Computed values

* wurtzite GaN (P63mc), Sc on Ga's site next to interstitial N, charge +1, spin 1, about Cs symmetry: r2SCAN on HSE06 geometries total spin-up minus spin-down population of the Ga atoms 0.14 electrons, total spin-up minus spin-down population of the N atoms 1.80 electrons, total spin-up minus spin-down population of the Sc atoms 0.06 electrons
* cubic gallium monophosphide, Si-Si pair (SiGa–SiGa), charge +1, spin 1/2, about C2v symmetry: r2SCAN on HSE06 geometries total spin-up minus spin-down population of the Ga atoms 0.23 electrons, total spin-up minus spin-down population of the P atoms 0.43 electrons, total spin-up minus spin-down population of the Si atoms 0.33 electrons